Simulation summary

compound  symmetry  theory  formation energy [eV per atom]
intermetallic Y₄Ag  I4/m, no. 87  r2SCAN meta-GGA  -0.09